First-principles data

HSE06 run on a C vacancy near the interface of SiO2 on the polar faces of 4H-SiC (model 3), 6.4 Å into the 4H-SiC from interface 1, the Si face, (0001), of 4H-SiC against SiO2, at a site bonded to 4 Si (remark: one site in one model; this method missed its lab check) finished: isotropic hyperfine coupling constant A_iso of the 29Si nucleus with the most spin density, charge state -1 = -353.3 MHz